Calculated properties

PET-OMAD-S (machine-learned potential) gives trigonal ordered In0.5Al0.5N (P3m1, trigonal) an E_f of -0.65 eV/atom.

DFT (PBEsol) gives monoclinic ordered AlP0.75As0.25 (Pm, monoclinic) an E_f of -0.54 eV/atom.

r2SCAN+rVV10 gives trigonal Mo2 Nb1 S8 W1 (P3m1, trigonal) (remark: doubtful: it includes the strain energy of another functional's geometry) an E_f of -1.06 eV/atom.

DFT (PBE) gives trigonal ordered Sn0.75Si0.25 (P3m1, trigonal) an E_f of 0.13 eV/atom.

SCAN gives trigonal Ge1 Pb3 Sn2 (P3m1, trigonal) (remark: doubtful: it includes the strain energy of another functional's geometry) an E_f of 0.11 eV/atom.

r2SCAN meta-GGA gives monoclinic Al1 Au3 Ga2 S3 Se3 (Cm, monoclinic) (remark: doubtful: it includes the strain energy of another functional's geometry) an E_f of -0.38 eV/atom.

r2SCAN meta-GGA gives rhombohedral ordered ZnSn0.5Ge0.5O3 (R3, rhombohedral) (remark: doubtful: it includes the strain energy of another functional's geometry) an E_f of -1.76 eV/atom.

In the lab, CaZrO3 (Pnma) shows a formation enthalpy of -1766.9 kJ/mol (298 K). MACE-MPA-0 (machine-learned potential) predicts that cubic perovskite CaZrO3 has an E_f of -3.22 eV/atom.

MACE-MPA-0 (machine-learned potential) gives HfZrSi2S8 (I-4m2) an E_f of -0.97 eV/atom.

DFT (PBEsol) predicts that cubic Mo7 Ru1 (Im-3m, cubic) has an E_f of 0.07 eV/atom.

SevenNet-0+D3(BJ) (machine-learned potential) predicts that BiSbS2I2 (Pmn21) has an E_f of -0.61 eV/atom.

rVV10 predicts that hexagonal C2 Mo1 Si1 (P63mc, hexagonal) (remark: doubtful: it includes the strain energy of another functional's geometry) has an E_f of 0.28 eV/atom.

SevenNet-0 (machine-learned potential) predicts that tetragonal ordered PbNb0.5Ta0.5O3 (P4/mmm, tetragonal) has an E_f of -2.02 eV/atom.

PET-MAD-S 1.6 (machine-learned potential) predicts that rhombohedral Au1 Pd4 Zn2 Zr1 (R-3m, rhombohedral) has an E_f of -0.53 eV/atom.

In experiments on SnO2 (P42/mnm), the formation enthalpy is -580.7 kJ/mol, or -2.006 eV/atom (tetragonal, 298 K). DFT (PBEsol) predicts that rutile SnO2 (initial structure: Imma) has an E_f of -1.82 eV/atom.

MACE-MPA-0 (machine-learned potential) predicts that trigonal La2 O6 Sc1 Y1 (P3m1, trigonal) has an E_f of -3.52 eV/atom.

DFT (PBEsol) predicts that tetragonal Ge2 Hf1 Si1 (P-4m2, tetragonal) has an E_f of 0.40 eV/atom.

DFT (PBEsol) gives Ta3SbO10 (P4mm) an E_f of -2.30 eV/atom.

DFT-LDA predicts that monoclinic Co1 Ge3 Pt3 Si1 (Pm, monoclinic) (remark: doubtful: it includes the strain energy of another functional's geometry) has an E_f of -0.53 eV/atom.

When Cd3 Sb2 (phase not stated) is measured, the formation enthalpy is -4 kcal/mol. DFT (PBEsol) gives cubic Cd3 Sb2 (Pn-3m, cubic) an E_f of 0.15 eV/atom.

MACE-MPA-0 (machine-learned potential) gives tetragonal Co1 Ga5 Sc1 (P4/mmm, tetragonal) an E_f of -0.46 eV/atom.

DFT (PBE) predicts that orthorhombic B1 C1 Cr2 Ru1 (Pnnm, orthorhombic) has an E_f of -0.04 eV/atom.

r2SCAN+rVV10 gives orthorhombic Au1 O2 (Cmcm, orthorhombic) (remark: doubtful: it includes the strain energy of another functional's geometry) an E_f of 0.19 eV/atom.

DFT (PBEsol) predicts that AlGa3P4 (P-43m) has an E_f of -0.45 eV/atom.

vdW-DF-C09 predicts that Hf2ZrSnTe8 (P2/m) has an E_f of -0.65 eV/atom.

Experiment gives Ca1 Zn2 (Imma) a formation enthalpy of -22.5 kcal/mol (298 K). r2SCAN meta-GGA gives hexagonal Ca1 Zn2 (P6/mmm, hexagonal) an E_f of -0.28 eV/atom.

DFT (PBEsol) predicts that MgGe2ZnO4 (P3m1) has an E_f of -1.36 eV/atom.

DFT (PBEsol) predicts that monoclinic Ag8 Lu1 Rb1 Sb4 (C2/m, monoclinic) (remark: doubtful: it includes the strain energy of another functional's geometry) has an E_f of -0.12 eV/atom.

As measured, AuAl2 (Fm-3m) has a formation enthalpy of -30.2 kcal/mol (298 K). WC gives fluorite-type AuAl2 an E_f of -0.47 eV/atom.

DFT (PBEsol) gives RuFe (R-3m) (remark: not the ground state) an E_f of 0.17 eV/atom.

SevenNet-l3i5 (machine-learned potential) gives CuCoPtNi (Pmmm) an E_f of -0.07 eV/atom.

DFT (PBEsol) predicts that Y2NBr3 (Ibam) has an E_f of -1.98 eV/atom.